{"formula": "CuCr2Te3I", "sg": "Ima2", "xc": "DFT-r2SCAN", "D_calc [g/cc]": 6.14, "E_hull (compound itself excluded from the hull) [meV atom⁻¹]": 28, "cohesive energy E_c [eV per atom]": 3.11, "N(E_F) [per eV per atom]": 0.05}